Computed values

crystal; system; method; quadrupole coupling eQVzz/h of ⁶⁹Ga [MHz]; net spin on the atom (in its Voronoi cell) [electrons]
wurtzite GaN; Cd at the Ga position complexed with Cd at the Ga position, charge +1, spin 3/2, about C1 symmetry, nucleus: Ga with 4 N at 1.94 Å, 3.86 Å from the atom with the most spin; DD-PBE0 on HSE06 geometries; 9.63; -0.006